DFT results

[DFT-r2SCAN] hexagonal AuPt4Ba (space group P-6m2): D_calc = 15.56 g cm⁻³, mean nearest-neighbor separation = 2.799 Å, unit cell dimension a = 5.613 Å, lattice parameter c = 4.359 Å, average nearest-neighbor distance around Pt (CN = 6) = 2.731 Å, average nearest-neighbor distance around Au (CN = 6) = 2.724 Å
[DFT-r2SCAN] CsIn2ClBr2 (space group I4/mmm): D_calc = 3.983 g cm⁻³, mean nearest-neighbor separation = 3.208 Å, unit cell dimension a = 4.777 Å, lattice parameter c = 20.38 Å, average nearest-neighbor distance at the 6-coordinate Cs site = 3.474 Å
[r2SCAN+rVV10] rhombohedral graphite (C) (space group R-3m): D_calc = 2.283 g cm⁻³, mean nearest-neighbor separation = 1.419 Å, unit cell dimension a = 2.457 Å, lattice parameter c = 10.02 Å, min. NN distance for C = 1.419 Å; vs measured: a = 2.46, c = 10.03 Å (graphite 3R); C (phase not stated): density = 2266 kg/m³
[DFT-r2SCAN] rhombohedral Al5InN4Sb2 (space group R3): D_calc = 4.290 g cm⁻³, mean nearest-neighbor separation = 2.015 Å, unit cell dimension a = 6.173 Å, lattice parameter c = 19.33 Å, average nearest-neighbor distance at the 4-coordinate Sb site = 2.625 Å